First-principles data

Task: estimate the DFT (PBEsol) result for arsenic substituting for silicon (site 1 of 3) in hexagonal Fe2GeSi [P-6m2] (1/9 substitution).
Answer: unit-cell edge length a 4.877 Å, cell length c 7.685 Å, average distance from the dopant site to its 6 nearest neighbors 2.378 Å and ΔV_atom/V_atom 0.410 %